With transition-state theory on RPBE with r2SCAN+rVV10's prefactor, we obtain for a Ga monomer on Ir(100) (remark: the same calculation in r2SCAN+rVV10 missed its lab check on barriers) an adatom hop rate per path along the easy diffusion direction at 25 °C of 14 s⁻¹, an adatom hop rate per path along the easy diffusion direction at 100 °C of 3100 s⁻¹, an adatom hop rate per path along the easy diffusion direction at 250 °C of 1.5e+06 s⁻¹ and an adatom hop rate per path along the easy diffusion direction at 400 °C of 4.5e+07 s⁻¹.
With DD-r2SCAN, we obtain for a V_Si-As_Si pair in 4H-SiC (P6_3mc) (hk configuration on the Si sublattice, M = 1 μB (q = -2) and 0 μB (q = -3), metastable geometry in the -2 charge state) (remark: such values missed their lab check) a vertical emission energy for recombination of a conduction band electron with the defect in charge state -2 of 0.17 eV, a Franck-Condon photoionization energy for electron release from charge -3 of 1.00 eV, a classical (Franck-Condon) emission energy for radiative hole capture at charge -3 of 2.50 eV and a Franck-Condon photoionization energy for hole release from charge -2 of 3.33 eV.
Calculations on Sr_Ga in wurtzite GaN (P6_3mc) (charge +1, spin 1, about Cs symmetry, nucleus: Ga with 4 N at 1.93 to 1.95 Å, 3.33 Å from the atom with the most spin, mean of 2 alike) with r2SCAN on HSE06 geometries (remark: the isotropic part lacks core polarization; in a test radical the isotropic part was over 25% off the all-electron value) yield a gallium-69 contact hyperfine constant of -6.39 MHz and an axial hyperfine coupling constant b of ⁶⁹Ga (with A∥ = a + 2b) of 0.29 MHz.
With HSE06, we obtain for Ir on Ti's site in rutile TiO2 (P42/mnm) (charge +2, spin 3/2, about D2h symmetry, nucleus: Ti with 6 O at 1.93 to 2.06 Å, 3.63 Å from the atom with the most spin, mean of 4 alike) (remark: hardly checked against measurements for such a metal) a ⁴⁷Ti principal hyperfine coupling constant (smallest in magnitude) of -0.44 MHz, a ⁴⁷Ti hyperfine matrix eigenvalue with the second-largest absolute value of -0.47 MHz, a largest-magnitude principal value of the ⁴⁷Ti hyperfine tensor of -0.90 MHz and an a_iso^core(⁴⁷Ti) of -0.03 MHz.
With RPBE on rescaled r2SCAN geometries, we obtain for a free-standing 1.83 nm thick (112) film of Pt2Si (I4/mmm) (9 atomic layers, 300 K, current along [11-1]) (remark: not checked against measurements) a ballistic conductance per unit width of 11.9 G₀/nm, a ballistic conductance normalised to cross-sectional area of 0.498 ×10¹⁵ S/m², a conductance per unit cross section relative to bulk in the ballistic limit of 0.634 and a fraction of bulk conductivity at the same constant scattering time of 0.447.
Calculations on a H_i-Sr_La pair in rhombohedral perovskite AlLaO3 (charge 0, C1 symmetry, local vibrational mode: the highest of 3, mainly a stretch of O-H) with r2SCAN (remark: rough, as the stretch pulls hard on its neighbours) yield a deuterium isotopic shift Δν in the harmonic approximation (D substituted for the defect H) of -886.5 cm^-1, a harmonic frequency ratio r = ω(H)/ω(D) for deuterium substitution of the defect's hydrogen of 1.372 and a change in harmonic vibrational frequency on ¹⁸O labelling of one ¹⁶O lying 0.98 Å from the H of the defect of -11.0 cm^-1.
Calculations on a V_Ge-Bi_Ge pair in diamond-cubic Ge (Fd-3m) (at the measured lattice, charge 0, spin 1/2, about Cs symmetry, nucleus: Ge with 3 Ge at 2.44 to 2.45 Å and 1 Bi at 2.76 Å, 4.58 Å from the atom with the most spin, mean of 2 alike) with DD-PBE0 on HSE06 geometries (remark: probably depends on the cell's size; sensitive to the k-mesh) yield a spin density integrated over the atom's Voronoi cell of 0.029 electrons.
With r2SCAN-D4/SMD//B3LYP-D4, we obtain for the Si(OH)F2-CH3 + H2O2 reaction in water (Si–C bond oxidation, low-k OSG cluster model) (1 M etchant, 3 extra explicit solvent waters, competing path to the lowest found, oxidation in multiple steps) (remark: this method missed its lab check) a Gibbs free energy barrier at 25 °C (largest rise from the reactants or any preceding minimum) of 92.5 kJ mol⁻¹.